crystal, space group, case, theory, remark, result, experimental value
Ta6CN5, P2/m, -, DFT-r2SCAN, -, theoretical E_g 0.00 eV, -
Gd2SbO2, I4/mmm, on the lattice of Gd2BiO2, LAK, -, net magnetic moment μ 2.80 μB/atom, -
Al4NP2As, R3m, -, DFT-PBE, -, volume 18.8 Å^3/atom, -
AlSb, F-43m, -, GW (G₀W₀@PBE), -, theoretical E_g^dir 1.959 eV, "smallest direct gap 2.22 eV (single crystal, 300 K, p-type, electroreflectance)"
Ni3Pb2S2, R-3m, "+2% (0001) biaxial strain, out-of-plane dimension fixed", DFT-PBEsol, -, E(ε) − E(0) 5.883 meV per atom; average in-plane stress (tensile positive) 2.897 GPa, -
HfSe2, -, "freestanding sheet, biaxial in-plane strain ε = +1%", DFT-PBEsol, -, E(ε) − E(0) 1.976 meV per atom; mean normal membrane stress (tension positive) 0.837 N/m, -
Hf2TiNbO8, Cm, -, PW91, doubtful, D(E) averaged from about 0.4 eV below to about 0.4 eV above E_F 0.271 states/eV per atom; spin polarisation near the Fermi level 67.45 %, -
Ge2ZrTiO6, Pmm2, -, DFT-PBE, doubtful, m_h* (harmonic average over directions) 0.733 m_0, -
LaYH6O6, P-6, +2.4% biaxial strain in the (0001) plane, MS2, -, CBM effective mass 0.58 m_0, -
MoCo2Al, P4/mmm, at the lattice parameters of TiCo2Al, DFT-PBEsol, -, bulk modulus 244 GPa, -
VMn4CdO8, C2, -, PBE+U, -, maximum site-projected spin moment 4.620 μ_B, -
Ti4V3N7, C2/m, -, WC, -, D(E) averaged from about 0.4 eV below to about 0.4 eV above E_F 0.487 states/eV per atom, -
Ti2V2Mn2FeCo, P4mm, -2% strain applied along the [001] axis, SevenNet-0 (machine-learned potential), -, volume 12.3 Å^3/atom, -
ordered In0.75Ga0.25P, R3m, +1.5% strain applied along the [0001] axis, DFT (LDA), -, CBM effective mass 0.05 m_0, -
BaIn2P2, P6_3/mmc, -, PET-MAD-S 1.6 (machine-learned potential), -, formation energy per atom -0.78 eV per atom, -
ReSeS, P-3m1, -, rev-vdW-DF2, -, volume 18.7 Å^3/atom, -
Al2CS, R3m, -, PET-OMAD-S (machine-learned potential), -, Hill-averaged shear modulus G_H 61.37 GPa; E_Hill 152.5 GPa; C11 218.7 GPa; C12 65.45 GPa; C13 38.08 GPa; C33 177.7 GPa, -
ordered In0.6Al0.4P0.6As0.4, Cm, biaxially strained by +1.5% in the (001) plane, DFT-PBEsol, -, cell length a 13.79 Å; unit cell dimension b 4.149 Å; cell parameter along the c axis 10.02 Å; crystal density 4.323 g/cm3; average nearest-neighbor distance 2.456 Å; minimum first-shell distance around Al 2.381 Å, -
TiHf2NbSi8, Pmm2, on the lattice of TiTa2NbSi8, DFT-r2SCAN, -, D(E) averaged from about 0.4 eV below to about 0.4 eV above E_F 0.296 states/eV per atom, -
Sc3In3AlN7, Cm, "+3% biaxial strain in the (001) plane, other dimensions held", DFT-r2SCAN, -, CBM effective mass 0.20 m_0, -
Ca2TiNbO6, P4/mmm, -, DFT-PBEsol, -, crystal density 4.383 g/cm3; average nearest-neighbor distance 2.113 Å; cell length a 5.529 Å; cell parameter along the c axis 3.928 Å; average of the 12 shortest interatomic distances from the Ca site 2.769 Å, -
Mn4AlSiO8, P-1, -, PBE+U, -, cell length a 4.950 Å; unit cell dimension b 6.309 Å; cell parameter along the c axis 10.64 Å, -
Zr2NiAuIn, Cmmm, under +3.6% shear between [001] and [010], DFT-PBEsol, -, average nearest-neighbor distance 2.657 Å; minimum first-shell distance around In 2.866 Å; maximum first-shell bond length around indium 3.375 Å, -
Rb2LiSbI6, Fm-3m, -, DFT-HSE06, -, theoretical E_g 2.26 eV, -